DFT results

Within r²SCAN+U+rVV10, Rb2NiCl6 [Fm-3m] is found to have a F_vib(50 K) of 30 meV atom⁻¹, a F_vib(100 K) of 24 meV atom⁻¹, a F_vib(200 K) of 2 meV atom⁻¹, a F_vib(298 K) of -30 meV atom⁻¹, a F_vib(600 K) of -173 meV atom⁻¹ and a F_vib(1000 K) of -423 meV atom⁻¹.

Within r2SCAN meta-GGA, chalcopyrite ZnGeN2 is found to have a F_vib(50 K) of 77 meV atom⁻¹, a F_vib(100 K) of 76 meV atom⁻¹, a F_vib(200 K) of 69 meV atom⁻¹, a F_vib(298 K) of 55 meV atom⁻¹, a F_vib(600 K) of -22 meV atom⁻¹ and a F_vib(1000 K) of -177 meV atom⁻¹.

full-Heusler Ru2MnSi was studied in r2SCAN meta-GGA, where its F_vib(50 K) equals 43 meV atom⁻¹, its F_vib(100 K) equals 41 meV atom⁻¹, its F_vib(200 K) equals 30 meV atom⁻¹, its F_vib(298 K) equals 8 meV atom⁻¹, its F_vib(600 K) equals -98 meV atom⁻¹ and its F_vib(1000 K) equals -298 meV atom⁻¹.

Rb6Sn5I6F10 [C2/m] was studied in r²SCAN+rVV10, where its F_vib(50 K) equals 24 meV atom⁻¹, its F_vib(100 K) equals 15 meV atom⁻¹, its F_vib(200 K) equals -14 meV atom⁻¹, its F_vib(298 K) equals -55 meV atom⁻¹, its F_vib(600 K) equals -223 meV atom⁻¹ and its F_vib(1000 K) equals -505 meV atom⁻¹.

LiErSe2 [R-3m] was studied in r2SCAN meta-GGA, where its F_vib(50 K) equals 25 meV atom⁻¹, its F_vib(100 K) equals 21 meV atom⁻¹, its F_vib(200 K) equals -1 meV atom⁻¹, its F_vib(298 K) equals -35 meV atom⁻¹, its F_vib(600 K) equals -181 meV atom⁻¹ and its F_vib(1000 K) equals -434 meV atom⁻¹.

Within r2SCAN meta-GGA, Tm2Cu(SO4)2(TeO3)2 [P-1] is found to have a F_vib(50 K) of 79 meV atom⁻¹, a F_vib(100 K) of 77 meV atom⁻¹, a F_vib(200 K) of 67 meV atom⁻¹, a F_vib(298 K) of 50 meV atom⁻¹, a F_vib(600 K) of -36 meV atom⁻¹ and a F_vib(1000 K) of -203 meV atom⁻¹.

CdPo [F-43m] was studied in r²SCAN+rVV10, where its F_vib(50 K) equals 12 meV atom⁻¹, its F_vib(100 K) equals 1 meV atom⁻¹, its F_vib(200 K) equals -36 meV atom⁻¹, its F_vib(298 K) equals -86 meV atom⁻¹, its F_vib(600 K) equals -282 meV atom⁻¹ and its F_vib(1000 K) equals -603 meV atom⁻¹.

ordered Ge0.125Si0.875 [P-43m] was studied in r2SCAN meta-GGA, where its F_vib(50 K) equals 59 meV atom⁻¹, its F_vib(100 K) equals 58 meV atom⁻¹, its F_vib(200 K) equals 49 meV atom⁻¹, its F_vib(298 K) equals 32 meV atom⁻¹, its F_vib(600 K) equals -58 meV atom⁻¹ and its F_vib(1000 K) equals -233 meV atom⁻¹.

Ba2AlTaO6 [R-3m] was studied in r2SCAN meta-GGA, where its F_vib(50 K) equals 62 meV atom⁻¹, its F_vib(100 K) equals 60 meV atom⁻¹, its F_vib(200 K) equals 49 meV atom⁻¹, its F_vib(298 K) equals 31 meV atom⁻¹, its F_vib(600 K) equals -63 meV atom⁻¹ and its F_vib(1000 K) equals -243 meV atom⁻¹.

NbO2 [C2/m] was studied in r2SCAN meta-GGA, where its F_vib(50 K) equals 68 meV atom⁻¹, its F_vib(100 K) equals 67 meV atom⁻¹, its F_vib(200 K) equals 59 meV atom⁻¹, its F_vib(298 K) equals 44 meV atom⁻¹, its F_vib(600 K) equals -38 meV atom⁻¹ and its F_vib(1000 K) equals -203 meV atom⁻¹.

Within r2SCAN meta-GGA, Ba2Ca2Cu3HgO8 [P4/mmm] is found to have a F_vib(50 K) of 49 meV atom⁻¹, a F_vib(100 K) of 46 meV atom⁻¹, a F_vib(200 K) of 33 meV atom⁻¹, a F_vib(298 K) of 10 meV atom⁻¹, a F_vib(600 K) of -99 meV atom⁻¹ and a F_vib(1000 K) of -300 meV atom⁻¹.

Within r²SCAN+rVV10, MnPtSe4 [C2/m] is found to have a F_vib(50 K) of 30 meV atom⁻¹, a F_vib(100 K) of 25 meV atom⁻¹, a F_vib(200 K) of 6 meV atom⁻¹, a F_vib(298 K) of -25 meV atom⁻¹, a F_vib(600 K) of -162 meV atom⁻¹ and a F_vib(1000 K) of -404 meV atom⁻¹.

Within r2SCAN meta-GGA, Zn2Sn3O8 [P6_3mc] is found to have a F_vib(50 K) of 66 meV atom⁻¹, a F_vib(100 K) of 64 meV atom⁻¹, a F_vib(200 K) of 55 meV atom⁻¹, a F_vib(298 K) of 39 meV atom⁻¹, a F_vib(600 K) of -47 meV atom⁻¹ and a F_vib(1000 K) of -217 meV atom⁻¹.

Within r²SCAN+rVV10, ordered Bi2Te2.5S0.5 [Cm] is found to have a F_vib(50 K) of 15 meV atom⁻¹, a F_vib(100 K) of 6 meV atom⁻¹, a F_vib(200 K) of -28 meV atom⁻¹, a F_vib(298 K) of -73 meV atom⁻¹, a F_vib(600 K) of -257 meV atom⁻¹ and a F_vib(1000 K) of -560 meV atom⁻¹.

ordered Hf0.75Ti0.25O2 [P-1] was studied in r2SCAN meta-GGA, where its F_vib(50 K) equals 70 meV atom⁻¹, its F_vib(100 K) equals 68 meV atom⁻¹, its F_vib(200 K) equals 60 meV atom⁻¹, its F_vib(298 K) equals 45 meV atom⁻¹, its F_vib(600 K) equals -37 meV atom⁻¹ and its F_vib(1000 K) equals -201 meV atom⁻¹.

Rb4HgBi2 [R-3m] was studied in r²SCAN+rVV10, where its F_vib(50 K) equals 7 meV atom⁻¹, its F_vib(100 K) equals -7 meV atom⁻¹, its F_vib(200 K) equals -50 meV atom⁻¹, its F_vib(298 K) equals -106 meV atom⁻¹, its F_vib(600 K) equals -323 meV atom⁻¹ and its F_vib(1000 K) equals -670 meV atom⁻¹.

Within r2SCAN meta-GGA, L12 MgAg3 [Pm-3m] is found to have a F_vib(50 K) of 23 meV atom⁻¹, a F_vib(100 K) of 17 meV atom⁻¹, a F_vib(200 K) of -8 meV atom⁻¹, a F_vib(298 K) of -45 meV atom⁻¹, a F_vib(600 K) of -201 meV atom⁻¹ and a F_vib(1000 K) of -467 meV atom⁻¹.

MgAs2 [I4_122] was studied in r2SCAN meta-GGA, where its F_vib(50 K) equals 33 meV atom⁻¹, its F_vib(100 K) equals 29 meV atom⁻¹, its F_vib(200 K) equals 10 meV atom⁻¹, its F_vib(298 K) equals -19 meV atom⁻¹, its F_vib(600 K) equals -150 meV atom⁻¹ and its F_vib(1000 K) equals -384 meV atom⁻¹.

Within r2SCAN meta-GGA, SrPdPt2O6 [Cmmm] is found to have a F_vib(50 K) of 69 meV atom⁻¹, a F_vib(100 K) of 67 meV atom⁻¹, a F_vib(200 K) of 59 meV atom⁻¹, a F_vib(298 K) of 43 meV atom⁻¹, a F_vib(600 K) of -41 meV atom⁻¹ and a F_vib(1000 K) of -207 meV atom⁻¹.

ThCu2 [P6/mmm] was studied in r2SCAN meta-GGA, where its F_vib(50 K) equals 21 meV atom⁻¹, its F_vib(100 K) equals 14 meV atom⁻¹, its F_vib(200 K) equals -12 meV atom⁻¹, its F_vib(298 K) equals -50 meV atom⁻¹, its F_vib(600 K) equals -211 meV atom⁻¹ and its F_vib(1000 K) equals -485 meV atom⁻¹.

Within r²SCAN+rVV10, Ba3Bi2Te2S4 [R-3m] is found to have a F_vib(50 K) of 20 meV atom⁻¹, a F_vib(100 K) of 14 meV atom⁻¹, a F_vib(200 K) of -14 meV atom⁻¹, a F_vib(298 K) of -53 meV atom⁻¹, a F_vib(600 K) of -218 meV atom⁻¹ and a F_vib(1000 K) of -496 meV atom⁻¹.

Within r2SCAN meta-GGA, Ni7Zn6Ge2 [Fd-3m] is found to have a F_vib(50 K) of 32 meV atom⁻¹, a F_vib(100 K) of 29 meV atom⁻¹, a F_vib(200 K) of 11 meV atom⁻¹, a F_vib(298 K) of -17 meV atom⁻¹, a F_vib(600 K) of -147 meV atom⁻¹ and a F_vib(1000 K) of -378 meV atom⁻¹.

Within r²SCAN+rVV10, In2CrTe4 [P-3m1] is found to have a F_vib(50 K) of 18 meV atom⁻¹, a F_vib(100 K) of 10 meV atom⁻¹, a F_vib(200 K) of -21 meV atom⁻¹, a F_vib(298 K) of -63 meV atom⁻¹, a F_vib(600 K) of -236 meV atom⁻¹ and a F_vib(1000 K) of -527 meV atom⁻¹.

Within r2SCAN meta-GGA, AgHfO(PO4) [C2/c] is found to have a F_vib(50 K) of 76 meV atom⁻¹, a F_vib(100 K) of 73 meV atom⁻¹, a F_vib(200 K) of 60 meV atom⁻¹, a F_vib(298 K) of 41 meV atom⁻¹, a F_vib(600 K) of -53 meV atom⁻¹ and a F_vib(1000 K) of -231 meV atom⁻¹.